Simulation summary

wurtzite CdSe in P63mc, interstitial C by r2SCAN+rVV10 with HSE06 band edges (remark: a lower state may be missing; spin-orbit coupling matters here, and is left out) => donor level (+/0) above Ev 1.00 eV, donor ionization energy (+/0) 0.58 eV
β-Si3N4, Hf replacing Si (Hf(Si)), net spin moment: 1 μB for charge -1, 0 μB for charge -2 by HISS (remark: this method missed its lab check) => double acceptor level (−/2−) above Ev 5.70 eV, double acceptor level (−/2−) below Ec 0.92 eV